Simulation summary

r2SCAN+rVV10 predicts that the band of the Si-O stretch of OH bonded to Si (mixed with the motion of the slab's own bonds; bend of OH bonded to Si; the higher in wavenumber of 2 such; 5 modes per cell) at the reacting site before the step Sn-O-H* + HfCl4 → Sn-O-HfCl3* + HCl (earlier: SnCl4 binds at O-H and loses Cl as HCl, then H2O replaces the grafted group's Cl with OH, releasing HCl (three times)) on α-cristobalite SiO<sub>2</sub>(101) slab bearing 4.9 single silanols (≡Si-OH) per square nanometer of surface (cell area 1.6 nm²) (remark: such values missed their lab check in r2SCAN+rVV10) has a harmonic wavenumber (intensity-weighted mean) of 977 cm-1 and a harmonic wavenumber with D in place of H of 904 cm-1.
r2SCAN on HSE06 geometries predicts that Si on Hf's site next to Ti on Hf's site in HfO2 [Pca21] (charge -3, spin 3/2, about C1 symmetry, nucleus: O with 1 Si at 1.70 Å and 2 Hf at 2.09 to 2.23 Å, 3.18 Å from the atom with the most spin) (remark: a state with opposed spins is lower; the ground state is unsure; the electron may be partly the host's own) has a net spin on the atom (in its Voronoi cell) of 0.043 electrons.